Computed values

intermediate in the aqueous cleavage of the Si-C bond of SiF3-CH3 (a cluster model of a low-k organosilicate) by OH⁻, 3 further explicit waters, etchant at 1 mol/L, associative path; at this point: adduct by B3LYP-D4/C-PCM → Si–C distance to the leaving group 1.865 Å, new Si–O bond length 1.688 Å, entering group–reaction centre–leaving group bond angle 123 °
monoclinic Al8Mo3 (No. 12), 0.2 at.% excess Al, monoclinic angle β = 101° by PBEsol + transition-state theory with r2SCAN vibrations (remark: the same calculation in r2SCAN missed its lab check on diffusion in compounds; a lower path may exist) → diffusion activation energy Q of Al in the c direction at 300 °C (net atomic transport, not tracer) 3.65 eV, log10 of the mass-transport (non-tracer) diffusion coefficient of Al along the c axis in cm²/s at 100 °C -50.3, log10 of the mass-transport (non-tracer) diffusion coefficient of Al along the c axis in cm²/s at 300 °C -33.1, log10 of the mass-transport (non-tracer) diffusion coefficient of Al along the c axis in cm²/s at 400 °C -28.4
β-Si3N4(0001) surface with 6.0 NH2 and 6.0 NH groups per nm², C atom (in C8H8O2Ru; bonded to 2 H and 2 C; one of 2 alike) of the adsorbed product of the step Ru(chd)(CO)3 → Ru(chd)(CO)2* + CO (chd = 1,3-cyclohexadiene), areal coverage of 0.67 per square nanometer by HSE06 ΔSCF on r2SCAN+rVV10 geometries (remark: its lab check passed, but had no case like this; the product may have lower forms) → BE(C 1s) relative to E_vac of the surface prior to adsorption (single-line experimental calibration) 288.71 eV
Cu2O (Pn-3m), interstitial Ar, in the growth that favours it most, with chemical potentials relative to the elements of 0 eV for Ar by r2SCAN with HSE06 band edges (remark: a lower state may be missing; not checked against measurements) → formation energy at the VBM for charge state 0 3.48 eV